Calculated properties

LDA predicts that a neutral vacancy on the aluminum sublattice in InGa2AlO6 [R3, #146] (40-atom host supercell) has a cell spin magnetic moment of 3 μB and a maximum spin magnetic moment on a single atom of 0.308 μB.